Computed values

Compound & Symmetry & Case & Functional & Result \\
\hline
FeNb$_{2}$S$_{6}$ & Cc & - & DFT-LDA & net magnetization 0.08 μ_B/atom \\
GaAl2N2As & P3m1 & - & N12 & density of states within about 0.4 eV of the Fermi energy 0.191 states/eV per atom \\
ordered Cd$_{0.25}$Zn$_{0.75}$O & P$\bar{4}$m2 & - & DFT (PBEsol) & Hill-averaged shear modulus G$_{H}$ 30.58 GPa; Young's modulus E in the Hill approximation 85.27 GPa; c$_{11}$ 192.6 GPa; c$_{12}$ 82.76 GPa; c$_{13}$ 124.9 GPa \\
SrCaCd2O4 & I4/mmm & on the lattice of SrCaCu2O4 & r2SCAN meta-GGA & density of states within about 0.2 eV of the Fermi energy 0.129 states/eV per atom \\